DFT results

Task: estimate the r²SCAN result for K2Sr(SO4)2 in R-3m.
Answer: electronic dielectric constant 2.49, lowest optical phonon frequency -23 cm⁻¹ and max. Gamma-point phonon frequency (incl. LO/TO splitting) 1201 cm⁻¹

Task: estimate the r²SCAN result for alpha-NbO2 in I41/a.
Answer: electronic dielectric constant 9.73, lowest optical phonon frequency 72 cm⁻¹, max. Gamma-point phonon frequency (incl. LO/TO splitting) 777 cm⁻¹, largest principal refractive index 3.13 and largest principal Born effective charge of Nb 7.85 e
When it is measured, the electronic permittivity is 7.4 (low-temperature tetragonal, along c, 298 K, IR reflectance oscillator fit).